DFT results

formula  system  method  remark  result
gas-phase dissociation HfCl2(NEtMe) → HfCl2 + NEtMe  -  PBE0-D3(BJ)//ωB97X-D3(BJ)  not checked against measurements  dissociation energy at 0 K 4.07 eV
bare W(110) surface  tricarbonyl(trimethylenemethane)ruthenium adsorbed on a full inhibitor layer of pyridine (bound by pyridine → C5H4N* + ½ H2; 4.7 per nm²), cell footprint 1.48 nm²  rev-vdW-DF2//r2SCAN+rVV10  not checked against measurements  energy change on adsorption of the intact molecule (negative if bound) -0.40 eV
cation-codoped polar orthorhombic ZrO₂ containing Sc (12.5% of cation sites) and Nb (12.5% of cation sites)  zero stress, single Zr₂₄Sc₄Nb₄O₆₄ SQS, lowest-energy unconstrained switching path found, 32 f.u. reversed  HSE06 on r2SCAN+rVV10 geometries  -  theoretical band-gap energy (at the transition state) 4.7 eV
aqueous half-reaction [RuO(H2O)5]²⁺ + H⁺ + e⁻ ⇌ [Ru(OH)(H2O)5]²⁺  -  r2SCAN-D4/SMD//B3LYP-D4 with 12 explicit outer waters  the method's mean absolute error on like measurements is 0.30 V  standard reduction potential on the SHE scale 0.71 V
SiI3CH2CHCH2 adsorbed on Si-terminated NiSi2(111)  -  rev-vdW-DF2  -  nearest surface Si distance from adsorbate C 1.95 Å; maximum C–C bond distance in the adsorbate 1.58 Å; r(C–Si) within the adsorbate 1.90 Å; length of the longest Si-I bond within the adsorbed species 2.48 Å
Ru on S's site in free-standing monolayer 2H-MoS2  -  r2SCAN+rVV10  -  equilibrium charge state at midgap 0.00 e
α-cristobalite SiO₂ (101) with a trimethylsiloxy grafting density of 2.4 nm⁻² and a surface OH density of 2.4 nm⁻²  O atom (in O4Ru; bonded to Ru; accepting an H bond from O; one of 2 alike) of reacted RuO4 (turned into CH3O4Ru (with CH3 from the slab, on Si)), coverage = 0.61/nm2  r2SCAN ΔSCF on r2SCAN+rVV10 geometries  its lab check passed, but had no case like this; one of several forms of this termination; other products may be lower  initial-state contribution to the O 1s core-level shift relative to the substrate peak 1.63 eV
gas-phase dissociative ionization e⁻ + SnMe3(CH2SiMe3) → SnMe3 + CH2SiMe3⁺ (rearranged) + 2 e⁻  -  ωB97M-V//ωB97X-D3(BJ)  not checked against measurements  thermochemical threshold Eth(0 K) 9.39 eV